formula & case & method & remark & result \\
\hline
vacuum-separated ZrO$_2$ (111) slab containing 5 cation planes and constructed from the cubic structure (space group Fm-3m) & with 1 adsorbed HF per face in a 45 Å² surface unit cell & r²SCAN on r²SCAN+rVV10 geometries & not checked against measurements; the film left that phase as it relaxed, and what it became depends on the search; sensitive to the arrangement of H & vacuum-level difference ΔE$_{vac}$ between the two sides (absolute value) 0.00 eV \\
a free-standing (-111) film of 6 cation layers cut from monoclinic (P21/c) HfO2 & with 2 H2O taken up on each face per 44 Å² cell & r²SCAN+rVV10 & not checked against measurements; sensitive to the arrangement of H & vacuum-level difference ΔE$_{vac}$ between the two sides (absolute value) 0.00 eV; shift in bulk-based ionization potential from the bare-slab value (averaged over both surfaces) -0.78 eV \\
(100) slab in vacuum with 8 cation layers cleaved from bulk rock-salt GaN (space group Fm-3m) & 2×2 surface unit cell, area 36 Å², H$_2$O adsorbed on both sides, 3 on each & r²SCAN on r²SCAN+rVV10 geometries & not checked against measurements; it may have no barrier to the lower form; sensitive to the arrangement of H; only metastable & vacuum-level difference ΔE$_{vac}$ between the two sides (absolute value) 0.01 eV \\
freestanding (110)-oriented film of TiO$_2$ in the α-PbO$_2$ structure (Pbcn, 4 cation layers thick) & indices for (a, b, c) = (4.5, 5.5, 4.9) Å, 3 H$_2$O(ads) per 35 Å² on each side & r²SCAN+rVV10 & not checked against measurements; some molecules are loosely bound and turn easily; sensitive to the arrangement of H & vacuum-level difference ΔE$_{vac}$ between the two sides (absolute value) 0.40 eV; shift in bulk-based ionization potential from the bare-slab value (averaged over both surfaces) -0.46 eV \\
free-standing (111) slab of monoclinic (P21/c) Hf$_{0.5}$Zr$_{0.5}$O$_2$ with 5 cation layers & Hf and Zr ordered in alternating planes, 4 × (O → 2 F) per face per 49 Å² surface cell & PBEsol on r²SCAN+rVV10 geometries & not checked against measurements & vacuum-level difference ΔE$_{vac}$ between the two sides (absolute value) 0.01 eV \\
freestanding (100)-oriented film of GeO$_2$ in the α-PbO$_2$ structure (Pbcn, 6 cation layers thick) & indices for (a, b, c) = (4.3, 5.3, 4.8) Å, 3 H$_2$O(ads) per 25 Å² on each side & PBEsol on r²SCAN+rVV10 geometries & not checked against measurements; some molecules are loosely bound and turn easily; sensitive to the arrangement of H & vacuum-level difference ΔE$_{vac}$ between the two sides (absolute value) 0.09 eV \\
freestanding (001)-oriented film of SnO$_2$ in the α-PbO$_2$ structure (Pbcn, 4 cation layers thick) & orientation given in the axes of a 4.7 × 5.7 × 5.2 Å cell, both faces clean & PBEsol on r²SCAN+rVV10 geometries & not checked against measurements; it may have no barrier to the lower form; only metastable & vacuum-level difference ΔE$_{vac}$ between the two sides (absolute value) 0.00 eV \\
a free-standing (10-11) film of 6 cation layers cut from hexagonal (P-3m1) La2O3 & indexed on a 3.9 × 3.9 × 6.1 Å cell, 2×1 cell, with 3 H2O taken up on each face per 55 Å² cell & LDA on r²SCAN+rVV10 geometries & not checked against measurements; sensitive to the arrangement of H & vacuum-level difference ΔE$_{vac}$ between the two sides (absolute value) 0.00 eV \\